Crystal	System	Functional	Remark	Largest harmonic vibrational wavenumber with only the defect atoms free to move [cm-1]	Bader effective charge of that Cl [e]
Cl on O's site in amorphous InGaZnO4	charge +1, as a chloride ion, with Cl bonded to Zn at 2.39 Å, In at 2.53 Å	r2SCAN	a learned potential made the glass	276	-0.67